DFT results

When the reaction NH2* → NH* + H* on Mo(321) precovered with 14.4 NH per nm² (1.11 nm² cell) is calculated with r²SCAN+rVV10//rev-vdW-DF2 (remark: not checked against measurements; the search may have missed a lower arrangement of the layer), the reaction energy relative to isolated adsorbed species, without coadsorbate interactions is 0.12 eV. We ran optB88-vdW//rev-vdW-DF2 on the reaction Ir(cyclo[CH2CHCHCHCHCH])* → Ir* + cyclo[CH2CHCHCHCHCH]* on Ir(100) (remark: this method puts whole depositions too far uphill) and found that its reaction energy relative to isolated adsorbed species, without coadsorbate interactions is -0.60 eV.